Computed values

A Ga atom (bonded to 4 O; 2.30 Å from the defect) at an O vacancy holding two H (charge +2; as one H on metal and a hydroxyl; the missing O was bonded to 2 In and 2 Zn; nearest metals Zn at 1.8 Å, In at 2.1 Å, In at 2.4 Å, Zn at 3.0 Å and Ga at 3.4 Å) in amorphous In-Ga-Zn oxide (In:Ga:Zn = 1:1:2) was studied in r2SCAN meta-GGA (remark: such values missed their lab check; a learned potential made the glass), where its quadrupole coupling C_Q of ⁷¹Ga equals 10.4 MHz and its field-gradient asymmetry η equals 0.36.
The reaction P=O + HF → P(F)-OH of one molecule with one P=O bond in borophosphosilicate glass with three B and two P to 14 Si (modelled as Si28B6P4O75) (at one 1.45 Å bond picked for a low transition state, with the attacked P bonded to 4 O, and the double bond's O to 1 P) was studied in PBE0-D3(BJ) on r²SCAN+rVV10 geometries (remark: not checked against measurements; the glass is a bond-switching model), where its energy of the molecule beside the bond before it reacts (relative to the free gas and the empty glass) equals -0.55 eV.
Within r²SCAN+rVV10, the reaction MoCl5 → MoCl4* + Cl* at a full inhibitor layer of acetic acid (bound by AcOH + OH* → C2H3O2* + H2O; 4.1 per nm²), less one molecule per cell, on a-TiO2 slab with 4.1 surface OH per nm² (surface cell area 1.46 nm²) (remark: one patch of a glass that a learned potential made) is found to have a Bader charge of the reacting Ti atom at the transition state of 2.30 e, a Bader charge of the reacting O atom at the transition state of -1.03 e, a Bader charge of the reacting Mo atom at the transition state of 2.27 e and a Bader charge of the reacting Cl atom at the transition state of -0.60 e.
The reaction 1/2 Br2(g) → Br(surface) on initially unpassivated silver (100) surface with bromine adsorbed to an areal density of 18.1 atoms/nm² (1.33 nm² supercell) was studied in r²SCAN+rVV10 (remark: this method missed its lab check; a rebuilt layer, which a real surface needn't reach), where its mean reaction energy (from zero up to this coverage) equals -1.42 eV and its mean reaction energy (from 12.0 per nm² up to this coverage) equals -1.24 eV.
Within DD-RSH-CAM, As on S's site in wurtzite CdS in P63mc (remark: this method missed its lab check on levels) is found to have an emission width at 300 K (electron capture at charge 0) of 0.39 eV.
Within HSE06 + Boltzmann transport with a constant mean free path, La4C5Cl2 in No. 12 (structure optimized with r2SCAN, axes chosen so that a > c > b) (remark: the same calculation in r2SCAN missed its lab check) is found to have an apparent carrier density from the size of the mean Hall coefficient at 295 K of 1.32 ×10²² cm⁻³ and a Hall mobility at 295 K per nm of mean free path of 1.55 cm²/(V s).
an isolated neutral Kr–Te atom pair (lowest electronic state found, head-on collision, vs. center-of-mass energy) was studied in scalar-relativistic CCSD(T) (remark: not checked against measurements), where its distance of closest approach (at 1000 eV) equals 0.690 Å and its distance of closest approach (at 3000 eV) equals 0.4836 Å.
the production of OH⁻ plus V(OH)2 by dissociative attachment of a free electron to vapor-phase V(OH)3 was studied in CCSD(T)//ωB97X-D3(BJ) (remark: not checked against measurements), where its thermochemical threshold energy at 0 K equals 2.21 eV.
An O atom (in AlCl3HHfO2; bonded to Al and Hf) of the adsorbed product of the step Al-O-H* + HfCl4 → Al-O-HfCl3* + HCl (earlier: AlMe3 monomer binds at O-H and loses Me as CH4, then H2O replaces the grafted group's Me with OH, releasing CH4 (twice)) on low-cristobalite SiO2 (101) facet terminated by single silanols at 4.9/nm² (adsorption density 0.61 nm⁻²) was studied in PBEsol ΔSCF on r²SCAN+rVV10 geometries (remark: its lab check passed, but had no case like this; the product may have lower forms), where its core-level O 1s binding energy (from the vacuum level of the adsorbate-free surface, calibrated to one measured line) equals 536.64 eV and its core-level O 1s binding-energy shift (relative to the substrate's own line) equals -1.30 eV.
adsorbed SiH2(CH3)2 on Ni(111) was studied in detailed balance with unit sticking on r²SCAN+rVV10//rev-vdW-DF2 (remark: the same calculation in rev-vdW-DF2 missed its lab check on binding energies; some starts fell apart, so it may be short-lived), where its log10 of the desorption rate constant in s⁻¹ (200 °C) equals 11.4, its log10 of the desorption rate constant in s⁻¹ (300 °C) equals 11.9 and its log10 of the desorption rate constant in s⁻¹ (400 °C) equals 12.3.
Within HSE06 hybrid DFT, V_O in TiN(001)/m-ZrO2(010)/TiN(001) with 5.5 additional O/nm² (at interface 2, 2.0 Å away from the last atomic plane of the electrode, bonded to 1×Ti and 2×Zr, 9.2×10¹³ cm⁻²) (remark: one site in one model; the defect moves or rebonds away from this site) is found to have a number of Bader electrons that the electrode gains from the defect of 1.02.
CH3 on N's site in free-standing monolayer h-BN was studied in r²SCAN+rVV10 + spin-orbit coupling (remark: the same atoms are lower as another defect; the conduction band edge is a weakly bound state; such values missed their lab check), where its transition level below conduction band (+2/0) equals 6.50 eV and its transition level below conduction band (0/-2) equals -0.10 eV.
An O vacancy (charge +1; the missing O was bonded to 2 In and 2 Zn; nearest metals Zn at 1.9 Å, In at 2.1 Å, In at 2.4 Å, Ga at 3.0 Å and Zn at 3.4 Å) in a-InGaZnO4 was studied in HSE06 on r²SCAN geometries (remark: not checked against measurements; a learned potential made the glass; it may ionize in a larger cell; this form is never the stable one in HSE06), where its standard deviation of the whole ESR pattern from In, Ga and H hyperfine splittings equals 213.3 mT, its standard deviation of the whole ESR pattern from In, Ga and H hyperfine splittings (without the nucleus that adds most) equals 20.7 mT and its participation ratio of the spin (as a share of a cell of about 170 atoms) equals 0.052.
orthorhombic Pca2_1 Hf0.5Zr0.5O2 with Gd and Ti on 12.5% and 6.25% of the cation sites and compensating V_O on 3.12% of the O sites (at zero stress, single quasirandom Hf13Zr13Gd4Ti2O62 supercell without domain walls, tensor axes: 1 long axis, 3 along P (P = 0 in fluorite)) was studied in HSE06 hybrid DFT (remark: not checked against measurements; the polar phase is strongly distorted), where its piezoelectric constant d33 equals -0.8 pm/V, its piezoelectric constant d31 equals -2.0 pm/V, its piezoelectric constant d32 equals -0.5 pm/V, its piezoelectric constant d15 equals 0.4 pm/V, its piezoelectric constant d24 equals 8.8 pm/V and its piezoelectric constant d33,f of a clamped film (along c) equals -1.52 pm/V.
The reaction Sb (second layer) + Ge (top layer) → Sb (top layer) + Ge (second layer) (direct exchange between the top two layers; the two bonded atoms swap places directly, with no adatom or vacancy to help) on clean Ge(001)-2×1 (2.56 nm² cell) was studied in RPBE//r²SCAN+rVV10 (remark: not checked against measurements; a bare dimer is flat rather than buckled in some state; the reference surface relaxed to a lower form), where its reaction energy equals -0.51 eV.
Within binary-encounter-Bethe (BEB) theory on Hartree-Fock orbitals with an ωB97M-V threshold, gaseous SnBrI (name: bromoiodotin) (remark: not checked against measurements) is found to have an electron-impact ionization rate coefficient (Maxwellian electrons, kT = 2 eV) of 7.3e-16 m³/s, an electron-impact ionization rate coefficient (Maxwellian electrons, kT = 3 eV) of 5.3e-15 m³/s, an electron-impact ionization rate coefficient (Maxwellian electrons, kT = 5 eV) of 2.9e-14 m³/s and an electron-impact ionization rate coefficient (Maxwellian electrons, kT = 10 eV) of 1.2e-13 m³/s.
Within DFT (PBEsol), scandium impurity at the CSL Σ5 (210)[001] symmetric tilt boundary in fcc rhodium (one impurity atom per 0.81 nm²) (remark: only its sign in r2SCAN was checked against measurements) is found to have a Rice-Wang change in the work of separation per solute atom (negative if embrittling) (solute at its most stable site on either fracture surface) of -0.48 eV.
the gas-phase reaction Al(CH2CHCH2)I2 → Al(CH2CHCH)I + HI was studied in transition-state theory on CCSD(T)//PBE0-D3(BJ) with Lindemann falloff (remark: the same calculation in ωB97M-V missed its lab check on main-group rates; the saddle lies below the separated products), where its log10 of the rate constant in s⁻¹ (300 °C, in 100 Pa of N2) equals -6.8.
The reaction Y* + 3 F* + 3 HCl(g) → Y vacancy + YCl3(g) + 3 HF(g) at a top Y atom (originally bonded to 3 O and 3 F) on fluorinated (111) surface of cubic bixbyite Y2O3, 3.1 F atoms/nm² (1.94 nm² supercell) was studied in r²SCAN+rVV10 (remark: this method missed its lab check on which materials etch), where its overall reaction energy per atom removed equals 8.86 eV.
vacant O site near the boundary between non-crystalline HfO2 and non-crystalline In3GaZn2O8 (at a depth of 0.7 Å in amorphous In3GaZn2O8 from interface 2, with 1 Hf and 3 In nearest neighbors) was studied in HSE06 hybrid DFT (remark: one site in one model; a metastable level; the glass itself may hold the carrier; this method missed its lab check), where its transition level above valence band of amorphous In3GaZn2O8 (+1/0) equals 2.10 eV, its transition level below conduction band of amorphous In3GaZn2O8 (+1/0) equals 0.16 eV, its transition level above valence band of amorphous HfO2 (+1/0) equals 2.09 eV and its transition level below conduction band of amorphous HfO2 (+1/0) equals 3.46 eV.
Interstitial H diffusion in tantalum hemicarbide in No. 164 (tunneling neglected, along the fastest diffusion direction, which lies in the (001) plane) was studied in r²SCAN+rVV10 + harmonic transition-state theory on rescaled r²SCAN geometries and vibrations (remark: not checked against measurements), where its log10 of the diffusivity in m²/s (100 °C) equals -12.6, its log10 of the diffusivity in m²/s (400 °C) equals -9.8, its log10 of the diffusivity in m²/s (800 °C) equals -8.5, its activation energy of diffusion (Arrhenius slope at 400 °C) equals 0.47 eV and its log10 of the diffusion prefactor D0 in m²/s (400 °C) equals -6.3.
Within PBEsol ΔSCF on r²SCAN+rVV10 geometries, a Si atom (in C2H6FSi; bonded to F and 2 C, and to O of the surface) of reacted SiMe3F (split into C2H6FSi (on Al and O) and CH3 (on Al)) on clean α-Al2O3(0001) surface (adsorption density 0.73 nm⁻²) (remark: its lab check passed, but had no case like this; other products may be lower) is found to have a core-level Si 2p3/2 binding energy (from the vacuum level of the adsorbate-free surface, calibrated to one measured line) of 107.54 eV.
The reaction Cl* + H* → HCl(g) (recombinative desorption) at the two atoms of one dimer (Ge-Cl and Ge-H) on otherwise clean Si0.75Ge0.25(001)-2×1 with its in-plane lattice constant fixed to that of Si (strain −1.0%) (2.36 nm² supercell) was studied in HSE06-D3(BJ)//r²SCAN+rVV10 (remark: not checked against measurements; one random arrangement of the alloy), where its reaction energy (to the separated products) equals 1.89 eV, its reaction energy (to the adsorbed products, before desorption) equals 1.55 eV and its desorption energy of the gaseous product equals 0.34 eV.
single Re atom on suspended 1H-MoS2 monolayer with a 21.8° 5-7 tilt grain boundary having Mo-Mo bonds was studied in RPBE on r²SCAN+rVV10 geometries (remark: the same calculation in r2SCAN+rVV10 missed its lab check; the saddle is unconfirmed), where its energy relative to an adatom on the pristine sheet (at the transition state for passing through) equals -3.34 eV.
Within r²SCAN+rVV10, the reaction Ta(NMe2)5 → Ta(NMe2)4* + NMe2* (Ta(NMe2)5 = pentakis(dimethylamido)tantalum) on bare (111) face of copper (surface cell area 0.88 nm²) (remark: not checked against measurements) is found to have a reaction energy (from the separated reactants to the adsorbed products) of -0.80 eV.
The initial uptake of SiHCl3 with no inhibitor on Si0.5Ge0.5(100)-(2×1), with one Cl on each dimer atom versus amorphous SiO2 with 4.1 OH per nm² (precursor pressure of 10 Pa) was studied in transition-state theory on r²SCAN+rVV10 (no better than guessing on published processes) (remark: this method missed its lab check on sticking probabilities; first steps on ideal surfaces, not a film's selectivity; one patch of a glass that a learned potential made; the limits are for a further step that takes 1 s or no time; the slab has a lower form; this approach missed its lab check on selectivity; uptake on Cl-terminated SiGe may be too low), where its lower limit of log10 of the uptake rate on Cl-terminated SiGe over that on SiO2 (400 °C) equals -20.5, its lower limit of log10 of the uptake rate on Cl-terminated SiGe over that on SiO2 (500 °C) equals -19.4, its lower limit of log10 of the uptake rate on Cl-terminated SiGe over that on SiO2 (600 °C) equals -18.5, its upper limit of log10 of the uptake rate on Cl-terminated SiGe over that on SiO2 (400 °C) equals -8.7, its upper limit of log10 of the uptake rate on Cl-terminated SiGe over that on SiO2 (500 °C) equals -7.4 and its upper limit of log10 of the uptake rate on Cl-terminated SiGe over that on SiO2 (600 °C) equals -6.4.
Randomly placed Si vacancies in WSi2 in I4/mmm (5.8 per 100 lattice sites, or 9% of the Si sites) was studied in r²SCAN on PBEsol geometries, where its density of states at the Fermi level equals 0.37 states/(eV atom).
Within r2SCAN meta-GGA, interstitial H diffusion in zirconium monocarbide in No. 225 (remark: not checked against measurements) is found to have a migration barrier for diffusion in three dimensions (without zero-point energy) of 0.75 eV and a migration barrier for diffusion in three dimensions (with zero-point energy) of 0.59 eV.
The Mg-O pair (MgSi–ON) in beta-silicon nitride in No. 176 (charge +1, spin 1, on the N site with 3 Si at a mean 1.74 Å, about C1 symmetry, nucleus: O with 2 Si at 1.68 to 1.71 Å and 1 Mg at 1.94 Å, part of the defect, 3.24 Å from the atom with the most spin) was studied in HSE06 hybrid DFT, where its isotropic ¹⁷O hyperfine coupling a equals 0.69 MHz, its axial ¹⁷O hyperfine coupling b (A∥ = a + 2b) equals -0.19 MHz, its quadrupole coupling eQVzz/h of ¹⁷O equals -5.25 MHz, its field-gradient asymmetry η equals 0.53, its net spin on the atom (in its Voronoi cell) equals 0.001 electrons and its net p spin on the atom (in its PAW sphere) equals 0.001 electrons.
the reaction CN* → C* + N* on Si-terminated hexagonal MoSi2(10-11) was studied in harmonic transition-state theory on r²SCAN+rVV10//rev-vdW-DF2 (remark: the same calculation in rev-vdW-DF2 missed its lab check on barriers; the surface itself rearranges; a much lower path may exist), where its log10 of the forward rate constant in s⁻¹ (200 °C) equals -9.0, its log10 of the forward rate constant in s⁻¹ (300 °C) equals -5.2 and its log10 of the forward rate constant in s⁻¹ (400 °C) equals -2.6.
Within r2SCAN meta-GGA, an H atom (of a hydroxyl; nearest O at 1.007 and 1.60 Å; its O has In at 2.20 Å (which has 4 O), In at 2.24 Å (6 O), In at 2.27 Å (5 O)) at interstitial H (charge -1; as a hydroxyl; nearest metals Zn at 2.3 Å, In at 2.5 Å, In at 2.6 Å, In at 2.8 Å and In at 2.8 Å) in a-InZnO (In:Zn = 1:1) (remark: such values missed their lab check, which had only other elements; a learned potential made the glass; metals trap two of the electrons, and in HSE06 such forms are almost never as stable as charge +1; includes a lasting rearrangement of the glass) is found to have a quadrupole coupling C_Q of ²H of 0.174 MHz and a field-gradient asymmetry η of 0.07.
The reaction SiH4(g) → SiH3* + H* (dissociative adsorption; SiH3 goes to the In adatom and H to the In rest atom) at an adatom and the nearest rest atom (bare In and bare In) on In-adatom-stabilized clean InN(0001)-(2×2) surface (1.30 nm² supercell) was studied in transition-state theory on RPBE//r²SCAN+rVV10 (remark: r2SCAN+rVV10 missed its lab check on barriers; its electronic state is in doubt; other bonds change too), where its log10 of the rate of crossing the barrier in s⁻¹ (from the gas at 1 Torr, per free site, 400 °C) equals -1.0, its log10 of the rate of crossing the barrier in s⁻¹ (from the gas at 1 Torr, per free site, 550 °C) equals -0.4 and its log10 of the rate of crossing the barrier in s⁻¹ (from the gas at 1 Torr, per free site, 700 °C) equals 0.1.